First-principles data

gaseous WO(NMe2)⁺ (singlet, cation of: (dimethylamido)oxotungsten) was studied in PBE0-D3(BJ)//ωB97X-D3(BJ) (remark: a ground state's spin is unsure), where its E(triplet) − E(singlet) equals -0.11 eV.
Within PBEsol, the (100) 180° DW in polar Pca21-phase HfO2 (tetragonal mode not reversed, polar layers shifted ½ cell, strain ⊥ P: 0% along a, -1.5% along b) (remark: not checked against measurements) is found to have a domain wall energy density of 482.8 mJ/m², a rigid-wall hopping barrier for one step, O staying in its cation tetrahedron of 9.3 mJ/m² and a polarization step across the wall, oxygen staying in its cation tetrahedron of 113.5 μC/cm2.
Within PBEsol ΔSCF on r2SCAN+rVV10 geometries, a surface Rh atom (bonded to H and 9 Rh; level with the adsorbate-free surface's top heavy atom; one of 6 alike) beside reacted SiH4 (split into SiH (on Rh) and 3 × H (on Rh)) on Rh(111) (clean surface) (at a coverage of 1.01/nm²) (remark: its lab check passed, but had no case like this; other products may be lower) is found to have a Rh 3d5/2 BE (vs. EF, one-point calibration to experiment) of 306.82 eV and a binding energy offset of the rhodium 3d5/2 photoemission peak from the substrate's own peak of -0.40 eV.
Within a mean-field microkinetic model on rev-vdW-DF2 (worse than guessing on published processes), thermal atomic layer deposition of WSi2 from WCl6 followed by SiH2Cl2 on the Si-terminated (112) surface of tetragonal WSi2 (doses: 10 Pa for 2 s then 100 Pa for 10 s, with 5 s purges) (remark: this model missed its lab check; some by-products' volatility is assumed; whether it grows is reversed if a metal atom can join or leave the film with one halogen; saturation is unsure, as dense layers rebuild the surface; no growth of WSi2, with solid WCl4 favoured; that may be false, as this functional puts deposition too far uphill; not yet steady) is found to have a net growth per cycle of silicon at a deposition temperature of 100 °C of 0.00 atoms/nm² and a net growth per cycle of tungsten at a deposition temperature of 100 °C of 0.00 atoms/nm².
gaseous GaF(OH)2 (name: fluorodihydroxogallium) was studied in binary-encounter-Bethe (BEB) theory on Hartree-Fock orbitals with an ωB97M-V threshold (remark: not checked against measurements), where its maximum total electron-impact ionization cross section equals 6.84 Å² and its E(σ_max) for electron-impact ionization equals 107 eV.
The reaction OH(surface) + HF(g) → F(surface) + H2O(g) on hydroxylated bixbyite In2O3(111), with 3.4 bridging OH per nm², after replacing 0.6 OH per nm² by F (1.78 nm² cell) was studied in HSE06//r2SCAN+rVV10 (remark: not checked against measurements), where its coverage-averaged reaction energy, 0 → this coverage equals -0.44 eV.
Within ωB97M-V/SMD//B3LYP-D4, the first transition state in the aqueous cleavage of the Si-Si bond of Si(OH)-Si under the dimer of a nine-atom cage cut from Si(100) and capped with H (a cluster model of silicon) by water (3 further explicit waters, in pure water, direct path with no adduct; at this point: Si-O forms, Si-Si breaks and H transfer) is found to have a Wiberg bond index (WBI) for the Si-Si bond to the departing group of 0.25, an intrinsic atomic orbital (IAO) charge on the Si center of 0.98 e, an IAO charge on the leaving Si of -0.28 e and a WBI of the forming Si–O bond of 0.62.
Within DD-r2SCAN, the Zn–vacancy complex (Zn_Ga–V_O) in ZnGaInO4 (P2/m, No. 10) (ordered cations, ground-state configuration in each charge state) (remark: not checked against measurements) is found to have a lowest principal value of the force dipole tensor at defect charge q = +1, Fermi level at the top of the valence band (positive when it dilates the crystal) of 3.5 eV, an elastic dipole P_mid (intermediate eigenvalue, positive for outward expansion of the crystal), charge +1, EF = VBM of 4.6 eV and a most positive principal value of the elastic dipole tensor for charge state +1, Fermi level pinned at the VBM (positive for an expansive defect) of 8.3 eV.
Within r2SCAN+rVV10, an unsupported (110) nanosheet comprising 6 cationic layers of t-ZrO2 (P42/nmc) (top and bottom surfaces each with 2 additional O bonded as peroxide per 26 Å² in-plane cell, indices in the 3.6 × 3.6 × 5.2 Å basis) (remark: not checked against measurements) is found to have a CN_eff (cation layer 1 from the surface, two-face average) of 7.4, a CN_eff (cation layer 2 from the surface, two-face average) of 6.6 and a CN_eff (cation layer 3 from the surface, two-face average) of 6.7.
Within rev-vdW-DF2, the reaction cyclo[C(C(CH)(CH3))CHCHC(CH3)CHCH]* + O* → cyclo[C(C(C)(CH3))CHCHC(CH3)CHCH]* + OH* on Ru(0001) is found to have a C-H bond length in the transition state (breaking bond) of 1.50 Å, a H–O distance in the transition state, forming bond of 1.27 Å, an imaginary frequency of the transition state (magnitude, rigid slab) of 1590 1/cm, a Q_ads^TS (Bader, net) of -1.43 e and a ΔE_ZPE‡ for the forward reaction of -0.13 eV.
Interstitial F next to interstitial O in zinc-blende SiGe (F-43m) (an ordered alloy, charge -1, Cs symmetry, local vibrational mode: the highest of 7 found about its light atoms, mainly a stretch of Si-O) was studied in r²SCAN (remark: the defect has a further local mode, which wasn't calculated), where its harmonic frequency equals 939 1/cm, its vibrational wavenumber in the harmonic approximation using a cell with 64 sites and a single k point equals 945 1/cm, its harmonic frequency ω with the defect oxygen atom labeled as ¹⁸O instead of ¹⁶O equals 900 1/cm and its wavenumber ν̃ in the harmonic approximation (Si-30 replacing one Si-28 atom 1.63 Å away from the defect's O) equals 931 1/cm.
Within r2SCAN+rVV10, a shorted PbTiO3-based FeCAP (P4mm phase, (001) orientation) with Pt(001) electrodes (17 cation planes thick, ending in TiO2, at -2% biaxial strain, fcc Pt strained to fit the film, abrupt single-domain model, planes counted from the interface that the polarization points away from) (remark: not checked against measurements) is found to have a polar cation–anion offset (out of plane, cation plane no. 7) of 0.46 Å, a polar cation–anion offset (out of plane, cation plane no. 8) of 0.65 Å, a polar cation–anion offset (out of plane, cation plane no. 9) of 0.46 Å, a polar cation–anion offset (out of plane, cation plane no. 10) of 0.65 Å, a polar cation–anion offset (out of plane, cation plane no. 11) of 0.46 Å and a polar cation–anion offset (out of plane, cation plane no. 12) of 0.66 Å.
MoP2 (Cmc21, No. 36) (r2SCAN-optimized geometry with lattice parameters a < c < b) was studied in HSE06 + Boltzmann transport with a constant mean free path (remark: the same calculation in r2SCAN missed its lab check; a component's sign depends on the scattering that is assumed; so anisotropic that a polycrystal's value can lie far from the mean), where its ordinary Hall coefficient R0 at 295 K in a weak field parallel to a (negative for electron-like carriers) equals -24.8 ×10⁻¹⁰ m³/C, its 295 K ordinary Hall coeff. (low field, B along b, − for electrons, + for holes) equals 15.5 ×10⁻¹⁰ m³/C, its ordinary Hall resistivity per unit field ρH/B at 295 K for weak B along c (negative for electron-like conduction) equals -36.1 ×10⁻¹⁰ m³/C and its direction-averaged ordinary low-field Hall coefficient RH at 295 K (negative for electrons) equals -15.1 ×10⁻¹⁰ m³/C.
Within r2SCAN-D4/SMD//B3LYP-D4, the aqueous GeH2(OH)-SiH3 + OH⁻ reaction (Ge–Si cleavage, SiGe cluster model) (with 3 extra explicit water molecules and 1 M etchant, via an associative route) (remark: this method missed its lab check; the change with temperature is unreliable; ωB97M-V's barriers for Ge and SiGe are far above those from measured etch rates) is found to have a log10 of the Eyring rate constant per bond (s⁻¹) at 80 °C and 1 M etchant of -1.9.
CH3CH2CH2CH2* → CH3CH2CH2CH* + H* on the Si-terminated C54-TiSi2(111) surface was studied in harmonic transition-state theory on optB88-vdW//rev-vdW-DF2 (remark: the same calculation in rev-vdW-DF2 missed its lab check on barriers), where its log10(k1/s⁻¹), forward step, T = 200 °C equals 4.5, its log10(k1/s⁻¹), forward step, T = 300 °C equals 6.0, its log10(k1/s⁻¹), forward step, T = 400 °C equals 7.1 and its log10 of the backward rate constant in site⁻¹ s⁻¹ at 300 °C and unit coverages equals 8.7.
Within rev-vdW-DF2, the reaction Cu(dmap)* + H* → Cu* + Hdmap* on Cu(111) (Hdmap: 1-dimethylamino-2-propanol, dmap: 1-dimethylamino-2-propoxide) (remark: this method puts whole depositions too far uphill) is found to have a ΔE_rxn (species adsorbed separately) of 0.57 eV.